Calculated properties

Formula  Case  Functional  Remark  Result
a shorted capacitor of tetragonal (P4mm) PbTiO3 (001) between Pt(001) electrodes  17 cation planes thick, ending in PbO, fcc Pt strained to fit the film, abrupt single-domain model, with La in place of all the outermost cations at its top interface, polarized away from the top interface  r2SCAN+rVV10  not checked against measurements  strain normal to the interface at the film's mid-thickness, taking bulk with the same in-plane lattice as zero -0.9 %; average out-of-plane polar cation–anion displacement in the bulk 0.41 Å
tetragonal-phase (P4mm) BaTiO3(001) with SrO-terminated SrRuO3(001) top and bottom contacts shorted together  monodomain ferroelectric of 25 cation planes with TiO2 terminations, cubic-perovskite-type SrRuO3 epitaxially strained to it, atomically sharp interfaces  r2SCAN+rVV10  not checked against measurements  strain normal to the interface at the film's mid-thickness, taking bulk with the same in-plane lattice as zero -0.6 %; average out-of-plane polar cation–anion displacement in the bulk 0.14 Å
shorted metal-ferroelectric-metal structure of Pca2_1 ZrO2(001) with Ti-terminated TiN(111) as top and bottom electrodes  8 cation layers, rock-salt TiN strained to match the film, abrupt interfaces, single domain, polarization referenced to cubic fluorite  r2SCAN+rVV10  not checked against measurements  strain normal to the interface at the film's mid-thickness, taking bulk with the same in-plane lattice as zero 0.2 %; average out-of-plane polar cation–anion displacement in the bulk 0.29 Å
tetragonal-phase (P4mm) BaTiO3(001) with SrO-terminated SrMoO3(001) top and bottom contacts shorted together  monodomain ferroelectric of 17 cation planes with TiO2 terminations, cubic-perovskite-type SrMoO3 epitaxially strained to it, atomically sharp interfaces  r2SCAN+rVV10  not checked against measurements  strain normal to the interface at the film's mid-thickness, taking bulk with the same in-plane lattice as zero -0.7 %; average out-of-plane polar cation–anion displacement in the bulk 0.14 Å
a shorted capacitor of tetragonal (P4mm) BaTiO3 (001) between Ru-ended RuAl(001) electrodes  17 cation planes thick, ending in BaO, CsCl-type RuAl strained to fit the film, abrupt single-domain model  r2SCAN+rVV10  not checked against measurements; the electrode is strained by up to 5.9%  strain normal to the interface at the film's mid-thickness, taking bulk with the same in-plane lattice as zero -0.2 %
wurtzite-phase GaN (0001) layer between two grounded N-terminated HfN (111) contacts  8 cation monolayers, single-domain state, abrupt contacts to rs-HfN strained onto the film  r2SCAN+rVV10  not checked against measurements; an electrode reconstructed  strain normal to the interface at the film's mid-thickness, taking bulk with the same in-plane lattice as zero 0.0 %
tetragonal P4mm KNbO3(001) ferroelectric capacitor with Al(001) electrodes under short-circuit boundary conditions  16 cation planes thick, ending in NbO2 below and KO above, fcc Al strained to fit the film, abrupt single-domain model, polarized toward the top interface  r2SCAN+rVV10  not checked against measurements; an electrode reconstructed  strain normal to the interface at the film's mid-thickness, taking bulk with the same in-plane lattice as zero -0.4 %
Al(111)/wz-ZnO(0001)/Al(111) heterostructure under short-circuit conditions  8 cation planes thick, fcc Al strained to fit the film, single domain  r2SCAN+rVV10  not checked against measurements; an electrode reconstructed; an interface reacted  strain normal to the interface at the film's mid-thickness, taking bulk with the same in-plane lattice as zero 0.0 %
tetragonal P4mm BaTiO3(001) ferroelectric capacitor with Cr(001) electrodes under short-circuit boundary conditions  16 cation planes thick, ending in TiO2 below and BaO above, bcc Cr strained to fit the film, single domain, polarized away from the top interface, reached by spontaneous reversal from the opposite polarity  r2SCAN+rVV10  not checked against measurements  strain normal to the interface at the film's mid-thickness, taking bulk with the same in-plane lattice as zero 0.1 %; average out-of-plane polar cation–anion displacement in the bulk 0.14 Å
wurtzite-phase Zn0.67Mg0.33O (0001) layer between two grounded N-terminated NbN (111) contacts  tFE = 8 cation layers, ordered alloy (minority-cation zigzag chains), B1-NbN strained to match the FE, single domain, abrupt electrode/FE interfaces  r2SCAN+rVV10  not checked against measurements; an electrode reconstructed  strain normal to the interface at the film's mid-thickness, taking bulk with the same in-plane lattice as zero 0.1 %
a shorted capacitor of tetragonal (P4mm) PbTiO3 (001) between RuO2-ended SrRuO3(001) electrodes  17 cation planes thick, ending in PbO, cubic perovskite SrRuO3 strained to fit the film, abrupt single-domain model, with Ba in place of all the outermost cations at its top interface, polarized away from the top interface  r2SCAN+rVV10  not checked against measurements  strain normal to the interface at the film's mid-thickness, taking bulk with the same in-plane lattice as zero -3.2 %; average out-of-plane polar cation–anion displacement in the bulk 0.41 Å
Ir(111)/wz-Zn0.67Mg0.33O(0001)/Ir(111) heterostructure under short-circuit conditions  single-domain ordered-alloy slab with 8 cation planes, minority cations forming zigzag chains, fcc iridium strained to fit the slab, atomically abrupt interfaces  r2SCAN+rVV10  not checked against measurements  strain normal to the interface at the film's mid-thickness, taking bulk with the same in-plane lattice as zero 0.2 %; average out-of-plane polar cation–anion displacement in the bulk 0.61 Å
a shorted capacitor of tetragonal (P4mm) KNbO3 (001) between Au(001) electrodes  17 cation planes thick, ending in NbO2, fcc Au strained to fit the film, abrupt single-domain model  r2SCAN+rVV10  not checked against measurements  strain normal to the interface at the film's mid-thickness, taking bulk with the same in-plane lattice as zero -1.0 %; average out-of-plane polar cation–anion displacement in the bulk 0.14 Å